Simulation summary

unimolecular decomposition of HfFCl₃(g) to HfCl₃(g) and F(g) / CCSD(T)//ωB97X-D3(BJ) (remark: not checked against measurements) / bond dissociation energy D_0: 6.86 eV
amorphous ternary oxide containing indium and zinc in a mole ratio of 1 to 3, Zn atom (bonded to 4 O; 3.83 Å from the defect) at an O vacancy (charge 0; the missing O was bonded to 1 In and 3 Zn; nearest metals Zn at 1.6 Å, Zn at 1.8 Å, In at 1.9 Å, Zn at 3.1 Å and Zn at 3.2 Å) / r²SCAN (remark: not checked against measurements; a learned potential made the glass; it may ionize in a larger cell; with the core hole its sign may differ) / initial-state contribution to the Zn 1s binding energy shift from the average over Zn atoms in the defect-free film: 0.18 eV / initial-state Zn 1s core-level binding energy shift relative to the same atom in the defect-free structure: -0.11 eV
clean Ru(0001) surface, reaction HfCl4 → HfCl3* + Cl* at a full inhibitor layer of 1,3-dimethylimidazol-2-ylidene (bound by IMe → C5H7N2* + ½ H2; 3.8 per nm²), surface cell area 1.57 nm² / r²SCAN+rVV10 (remark: an unconfirmed saddle) / Bader atomic charge of the Ru atom taking part in the reaction, at the transition state: 0.14 e / Bader atomic charge of the Hf atom taking part in the reaction, at the transition state: 2.25 e / Bader atomic charge of the Cl atom taking part in the reaction, at the transition state: -0.60 e
atomic N adsorbed on diamond(100)-(2×1), with one H on each dimer atom, coverage 0.99 per nm², reacted: NH (with H from the surface, on C) / ωB97M-V//r²SCAN+rVV10 (remark: not checked against measurements; other products may be lower) / energy change on reactive adsorption of the gas-phase molecule (negative if exothermic): -2.91 eV
wz-GaN with a cation-site Lu concentration of 33.3%, (0001) film, -1% epitaxial strain, one Ga₃₂Lu₁₆N₄₈ SQS supercell / r²SCAN+rVV10 / unit-cell volume per cation site: 25.45 Å³ / lattice parameter ratio c/a: 1.600 / mean dimensionless internal parameter, u: 0.3828 / average biaxial film stress σf (compressive negative): -2.7 GPa
Gd_Hf–V_O complex at the 180° (010) domain wall in orthorhombic Pca2_1 HfO₂, Pbca-like DW, reversed tetragonal mode, in-register polar layers, q = +1, pair at nonpolar parent positions (0, 0, 0) and (0.25, -0.25, -0.25), O site (CN = 3), ADW = 53 Å² per pair / PBEsol on r²SCAN+rVV10 geometries (remark: not checked against measurements; the defect partly reverses its neighbours; the defect changes its form as the wall passes; a layer can be half reversed, so the wall's places are only nominal; the defect's form is only metastable; uncorrected for its images' field, which can attract the wall) / domain-wall binding energy of the defect (positive = bound): -0.055 eV
gas-phase dissociative electron attachment e⁻ + InMe(CF3) → InMe⁻ + CF3 / B2GP-PLYP-D3(BJ)//ωB97X-D3(BJ) (remark: not checked against measurements) / thermochemical reaction threshold ΔE(0 K): 0.99 eV
gas-phase EI fragmentation pathway WOCl₄ + e⁻ → WOCl₃ + Cl⁺ + 2e⁻ / r²SCAN-D4//ωB97X-D3(BJ) (remark: not checked against measurements) / thermochemical reaction threshold ΔE(0 K): 16.18 eV
gas-phase dissociative ionization e⁻ + AcOMe → CH3OCO + CH3⁺ + 2 e⁻, parent molecule: methyl acetate / CCSD(T)//ωB97X-D3(BJ) / thermochemical reaction threshold ΔE(0 K): 13.82 eV
gas-phase dissociative ionization e⁻ + SiH2(NMe3) → SiH2⁺ + NMe3 + 2 e⁻ / B2GP-PLYP-D3(BJ)//ωB97X-D3(BJ) (remark: not checked against measurements) / thermochemical reaction threshold ΔE(0 K): 10.31 eV
NF₃ adsorbed on the hydroxylated (10-10) surface of wurtzite ZnO carrying 3.0 terminal OH, 3.0 bridging OH and 3.0 H₂O per nm², coverage 0.75 per nm², reacted: split into NO (with O from the surface, unbound), 2 × F (unbound) and F (on Zn), 3 F-N bonds opened / r²SCAN+rVV10 (remark: not checked against measurements; other products may be lower) / energy change on reactive adsorption of the gas-phase molecule (negative if exothermic): -3.95 eV
HfO2 [P21/c], baddeleyite structure, axes a < b < c, β = 100°, in biaxial tension in (100), equal strains in the plane, free along its normal / GGA-PBEsol / mean in-plane true stress σ∥ (biaxial ε = 5.5%): 14.6 GPa / mean in-plane true stress σ∥ (biaxial ε = 6%): -4.98 GPa